Calculated properties

- a free-standing (001) film of 6 cation layers cut from monoclinic (P21/c) Hf0.5Zr0.5O2, Hf and Zr in alternate planes, 2×1 cell, bare, doped with 1 Ca for Hf and 1 O vacancy per 53 Å² cell, dopants in the second cation layer at the face with the lower vacuum level before doping: PBEsol on r2SCAN+rVV10 geometries (remark: not checked against measurements) E_sol(Ca) per Ca, rocksalt CaO absorbed, monoclinic HfO2 expelled 0.473 eV per Ca, doping-induced change in the work function difference between faces (initially higher vacuum-level face minus initially lower) -0.49 eV
- a free-standing (0001) film of 7 cation layers cut from wurtzite (P63mc) ZnO, 2×2 cell, with 2 × (OH⁻ added on the positive face and H⁺ added on the negative face), doped with 1 Ca for Zn per 36 Å² cell, dopants in the outermost cation layer at the polarization's negative face: PBEsol on r2SCAN+rVV10 geometries (remark: not checked against measurements) solution energy (taking up rock-salt CaO and giving off wurtzite ZnO) 0.492 eV per Ca
- free-standing rutile (P42/mnm) TiO2(110) slab with 6 cation layers, p(2×1), clean surfaces, 1 substitutional Ca at Ti sites with 1 O vacancy per 38 Å² cell, dopants in the middle of the film: PBEsol on r2SCAN+rVV10 geometries (remark: not checked against measurements) solution energy (taking up rock-salt CaO and giving off rutile TiO2) 1.311 eV per Ca, absolute value of the change in the vacuum potential jump on dopant incorporation 0.36 eV
- slab model of the monoclinic ZrO2 (001) surface (P21/c, free-standing, 6 cation layers), p(2×1), clean surfaces, 1 substitutional Ca at Zr sites with 1 O vacancy per 54 Å² cell, dopants in the middle of the film: r2SCAN+rVV10 (remark: not checked against measurements; the doped film is only metastable) E_sol(Ca) per Ca, rocksalt CaO absorbed, monoclinic ZrO2 expelled 1.074 eV per Ca, absolute value of the change in the vacuum potential jump on dopant incorporation 0.44 eV